First-principles data

* HCHO(ads) → CH<sub>2</sub>(ads) + O(ads) on Me-amd-precovered (2.5 nm⁻²) Rh(111), 1.57 nm² cell, Me-amd: N,N'-dimethylacetamidinate: rev-vdW-DF2 d<sub>TS</sub>(C-O), breaking bond 2.07 Å, magnitude of the imaginary frequency at the transition state in the rigid-slab approximation 414 cm⁻¹, net Bader charge on the adsorbate in the activated complex -0.78 e, zero-point energy correction to the forward activation energy -0.07 eV
* the reaction HfCp2* → Hf(Cp)* + (Cp)* on Si-terminated HfSi(210) (axes b < c < a): optB88-vdW//rev-vdW-DF2 (remark: this method puts whole depositions too far uphill) reaction energy at infinite separation of the adsorbed species -0.29 eV
* amorphous indium zinc oxide with an atomic In:Zn ratio of 1:3, O atom (bonded to 2 In and 2 Zn; to 2 In and 1 Zn without the defect; 3.79 Å from the defect) at an O vacancy with one H 3.7 Å away (charge -1; as H on metal; the missing O was bonded to 4 Zn; the metals nearest to the vacant site are Zn at 1.3 Å, Zn at 1.7 Å, Zn at 1.7 Å, Zn at 2.8 Å and In at 3.3 Å): r2SCAN (remark: not checked against measurements; a learned potential made the glass; it may ionize in a larger cell; metals trap two of the electrons, and in HSE06 such forms are almost never as stable as charge +1; includes a lasting rearrangement of the glass; without the cell's charged background, about 0.2 eV higher per unit of positive charge; with the core hole its sign may differ) initial-state ΔBE(O 1s) vs. the O mean in the defect-free film -0.30 eV, defect-induced initial-state shift in the O 1s binding energy of the same atom -0.07 eV
* m-HfO<sub>2</sub>, (Sr<sub>Hf</sub>–S<sub>O</sub>) defect complex, defect charge 0, O site with CN = 3, host d(O–Hf) = 2.04–2.14 Å: r2SCAN (remark: such values missed their lab check) O 1s BE(defective) − BE(pristine), initial state only, single atom, 2nd highest value of 3 kinds of site at 3.2 Å from the defect centre 0.20 eV, initial-state O 1s ΔBE referenced to the defect-free host (1 atom, distance to defect center 3.2 Å, algebraic maximum over 3 nonequivalent sites at that distance) 0.26 eV, defect-induced change in the 1s binding energy of one oxygen atom 3.4 Å from the center of the defect (initial-state model, relative to the perfect crystal) -0.15 eV, defect-induced change in the 1s binding energy of one oxygen atom 3.5 Å from the center of the defect (initial-state model, relative to the perfect crystal) -0.40 eV, defect-induced change in the 1s binding energy of one oxygen atom 3.6 Å from the center of the defect (initial-state model, relative to the perfect crystal) 0.45 eV, defect-induced change in the 1s binding energy of one oxygen atom 3.8 Å from the center of the defect (initial-state model, relative to the perfect crystal) -0.33 eV
* luzonite AlAs<sub>4</sub>Ga<sub>3</sub> in P-43m, Ge<sub>Ga</sub> defect, ordered structure, atoms exchanged with the bulk elements: rev-vdW-DF2 with HSE06 band edges (remark: not checked against measurements) defect formation energy at mid-gap 1.00 eV, ground-state defect charge for E<sub>F</sub> − E<sub>V</sub> = E<sub>g</sub>/2 1 e
* the aqueous cleavage of the Si-O bond of SiF3-OSi(OH)F2 (a cluster model of SiO2) by HF2⁻, 3 further explicit waters, etchant at 1 mol/L, associative path: r2SCAN-D4/SMD//B3LYP-D4 (remark: this method missed its lab check) Δ‡G at 25 °C (greatest increase from the reactants or any preceding local minimum, counting those off the path) 25.9 kJ/mol, lg(k/s⁻¹) per bond from Eyring theory at 25 °C and c(etchant) = 1 mol/L 8.3
* AbA–BcB stacking of bilayer WSSe with its S-W-Se sheets in S-to-S contact, -2% in-plane biaxial strain, sites labeled bottom to top, uppercase for anions and lowercase for cations: rev-vdW-DF2 with spin-orbit coupling (remark: not checked against measurements) calculated energy gap 1.05 eV
* clean Ni(111), surface Ni atom (bonded to 9 Ni, and to O of the adsorbate; 0.1 Å above the adsorbate-free surface's top heavy atom; one of 2 alike) beside the adsorbed product of the step MoO2Cl2 → MoO2Cl* + Cl*, surface concentration Γ = 1.20 nm⁻²: r2SCAN ΔSCF on r2SCAN+rVV10 geometries (remark: its lab check passed, but had no case like this; the product may have lower forms; about the mean of a spin-split line) Ni 2p3/2 relative binding energy (substrate line set to zero) -0.04 eV, initial-state part of BE(Ni 2p3/2) − BE(substrate Ni 2p3/2) -0.14 eV, final-state (screening) contribution to the Ni 2p3/2 binding energy shift from the substrate line 0.10 eV
* gas-phase ligand exchange Pt(CH<sub>3</sub>)<sub>2</sub>(cod) + BCl<sub>3</sub> → Pt(CH<sub>3</sub>)(cod)Cl + BCl<sub>2</sub>CH<sub>3</sub>, cod: 1,5-cyclooctadiene: PW6B95-D3(BJ)//ωB97X-D3(BJ) (remark: not checked against measurements; a far lower saddle may exist) ΔH‡(298 K) relative to separated reactants on the singlet surface 14.7 kJ/mol
* one Cu adatom at the A step of Pd(111), the step with a square microfacet: transition-state theory on PBEsol (remark: the same calculation in r2SCAN+rVV10 missed its lab check on barriers) per-path rate constant for interlayer hopping down the step at 25 °C 3500 s⁻¹, per-path rate constant for interlayer hopping down the step at 100 °C 210000 s⁻¹, per-path rate constant for interlayer hopping down the step at 250 °C 2.2e+07 s⁻¹, per-path rate constant for interlayer hopping down the step at 400 °C 3e+08 s⁻¹
* O-doped layered hexagonal Al<sub>0.75</sub>Sc<sub>0.25</sub>N, held flat, with O on 6.25% of anion sites and 2.08% of cation sites vacant for compensation, Al<sub>35</sub>Sc<sub>12</sub>N<sub>45</sub>O<sub>3</sub> SQS supercell, one configuration, coherent with wurtzite (0001) at -2% biaxial strain: r2SCAN+rVV10 (remark: not checked against measurements) energy above the wurtzite film 427.2 meV per formula unit
* Ta-site Li in amorphous Cu<sub>50</sub>Ta<sub>50</sub>, site average: PBEsol on r2SCAN geometries (remark: the same calculation in r2SCAN missed its lab check; a learned potential made the glass; some hops end in hardly any well; only 1 site gave a value; sites were chosen for an easy hop of the host's atom) activation energy offset from tantalum self-diffusion by vacancy hopping (migration energy difference minus vacancy binding energy) -0.85 eV
* zinc-blende AlAs in F-43m, interstitial Si, in the lowest form on its migration path: HSE06 (remark: not checked against measurements) relaxation volume for q = +2, E<sub>F</sub> at the VBM 11.9 Å3, Ω<sub>rel</sub> for q = +2 with E<sub>F</sub> at the conduction-band minimum 5.0 Å3
* MFM capacitor at V = 0 (film: Pca21 ZrO<sub>2</sub> (001), both electrodes: W (110)), 8 cation planes thick, bcc W strained to fit the film, abrupt single-domain model, polarization counted from cubic fluorite, with 1/2 F added for each outermost cation at its top interface, polarized toward the top interface, at the interface that the polarization points away from: r2SCAN+rVV10 (remark: not checked against measurements) area-normalised count of contacts from film oxygen to electrode tungsten 17.5 per nm², d<sub>min</sub>(O_film–W_electrode) 2.04 Å, mean separation of film O and electrode W atoms in contact across the interface 2.16 Å, area-normalised count of contacts from film zirconium to electrode tungsten 28.8 per nm², d<sub>min</sub>(Zr_film–W_electrode) 2.98 Å, mean separation of film Zr and electrode W atoms in contact across the interface 3.46 Å
* RhAl (CsCl prototype), Σ3 (111)[1-10] symmetric tilt grain boundary, Ta on Rh site, 0.61 nm² per solute atom: r2SCAN (remark: not checked against measurements; the fracture surfaces are metastable) free-surface minus interface segregation energy per solute atom (Rice-Wang, negative = embrittling), with the solute at its as-cleaved surface site 0.37 eV, change in work of separation per unit area (solute left in its as-cleaved position) 0.10 J/m^2, E<sub>seg</sub>^FS (substitutional in bulk RhAl → as-cleaved surface site, negative = bound) -1.36 eV
* reaction Ru(acac)2(CO)2* → Ru(acac)(CO)2* + acac* on Al-terminated RuAl(100) precovered with 4.3 C2H5 per nm², 1.61 nm² cell, acac: acetylacetonate: harmonic transition-state theory on optB88-vdW//rev-vdW-DF2 (remark: the same calculation in rev-vdW-DF2 missed its lab check on clean surfaces' barriers; only an estimate, as no saddle converged; may be too fast, as any rise to the separated fragments isn't counted) log10(k<sub>f</sub>/s⁻¹) at 200 °C 9.3, log10(k<sub>f</sub>/s⁻¹) at 300 °C 10.4, log10(k<sub>f</sub>/s⁻¹) at 400 °C 11.2
* 4-atom tin nucleus on the clean ZrN(100) surface, lowest-energy 2D structure, lying flat: r2SCAN+rVV10 shortest Sn-Sn distance in the cluster 3.22 Å, minimum distance to surface N atoms 2.24 Å, sum of the Bader charges of the cluster atoms -0.92 e, cluster net spin magnetic moment from Hirshfeld analysis 0.0 μB, E<sub>adh</sub> (vs. isolated cluster at its as-adsorbed geometry, positive if bound) 10.03 eV
* (0001)-oriented beta-Si<sub>3</sub>N<sub>4</sub> with surface concentrations of 6.0 NH<sub>2</sub>/nm2 and 6.0 NH/nm2, reaction N-H* + Zr(OMe)4 → N-Zr(OMe)3* + MeOH (first ligand exchange), lateral cell size 1.50 nm²: RPBE//r2SCAN+rVV10 (remark: not checked against measurements) initial-state adsorption energy ΔE<sub>ads</sub> (negative if energetically favourable) 0.16 eV, final-state energy with the by-product desorbed, referenced to the isolated reactants 1.03 eV, E(separated products) − E(separated reactants) at the best site found 1.15 eV, relative energy of the adsorbed product state before desorption (separated reactants = 0) 0.72 eV, gaseous product desorption energy 0.31 eV
* amorphous gallium zinc oxide with an atomic Ga:Zn ratio of 1:1, O atom (bonded to 2 Ga and 1 Zn; 3.23 Å from the defect) at an O vacancy holding one H (charge +1; as H on metal; the missing O was bonded to 3 Ga; nearest metals Ga at 1.9 Å, Ga at 2.4 Å, Ga at 2.8 Å, Zn at 2.9 Å and Zn at 3.4 Å): HSE06 on r2SCAN geometries (remark: such values missed their lab check; a learned potential made the glass) NQCC C_Q for ¹⁷O -3.37 MHz
* amorphous gallium zinc oxide with an atomic Ga:Zn ratio of 2:1, O atom (bonded to 1 Ga and 2 Zn; to 2 Ga and 2 Zn without the defect; 3.27 Å from the defect) at an O vacancy (charge 0; the missing O was bonded to 3 Ga; nearest metals Ga at 1.3 Å, Ga at 1.8 Å, Ga at 2.9 Å, Zn at 3.4 Å and Ga at 3.5 Å): r2SCAN (remark: such values missed their lab check; a learned potential made the glass; includes a lasting rearrangement of the glass) NQCC C_Q for ¹⁷O 4.87 MHz, EFG tensor asymmetry 0.47
* polar o-Hf<sub>0.5</sub>Zr<sub>0.5</sub>O<sub>2</sub> co-doped with cation-site Al (6.25%) and anion-site Cl (3.12%), mechanically free, single Hf<sub>15</sub>Zr<sub>15</sub>Al<sub>2</sub>O<sub>62</sub>Cl<sub>2</sub> SQS, monodomain, long axis as 1, polarization as 3, sign of P taken from the fluorite reference: r2SCAN (remark: not checked against measurements) elastic constant C<sub>11</sub> 256 GPa, elastic constant C<sub>22</sub> 370 GPa, elastic constant C<sub>33</sub> 368 GPa, elastic constant C<sub>23</sub> 119 GPa, elastic constant C<sub>13</sub> 61 GPa, elastic constant C<sub>12</sub> 100 GPa
* Si<sub>3</sub>W<sub>5</sub> in I4/mcm, W<sub>5</sub>Si<sub>3</sub> prototype, fully relaxed shear in the (110)[001] slip system: RPBE shear force per unit deformed area at 17.5% shear strain 12.1 GPa, shear force per unit deformed area at 21% shear strain 13.3 GPa, shear force per unit deformed area at 24.5% shear strain 14.4 GPa, shear force per unit deformed area at 25.6% shear strain 14.5 GPa, shear force per unit deformed area at 26.2% shear strain 14.4 GPa, shear force per unit deformed area at 27.1% shear strain 14.2 GPa
* Ru(0001)-p(2×2)-O (θ = 1/4, hcp sites), C atom (bonded to 2 H, N and C; one of 2 alike) of intact adsorbed SiH3(NEt2), surface concentration Γ = 0.99 nm⁻²: RPBE ΔSCF on r2SCAN+rVV10 geometries (remark: not checked against measurements; at best metastable, as a reacted form is lower; the hole is probably overscreened in this small cell) core-level C 1s binding-energy shift (relative to C bonded to 2 H, N and C in gaseous SiH3(NEt2), after adding the adsorbate-free surface's work function) -0.58 eV
* OsAl in Pm-3m, Hf migration by the vacancy mechanism, on Al's site, paired with a vacancy of Al: r2SCAN (remark: in the lowest pair an atom of Os has filled the Al vacancy and left its own site empty) Bader charge on Hf in the most stable configuration 1.67 e, m_Hf, lowest-energy state 0 μB, defect relaxation volume in the ground state 6.2 Å3, nearest hafnium-osmium separation in the lowest-energy state 2.67 Å, nearest hafnium-aluminum separation in the lowest-energy state 2.94 Å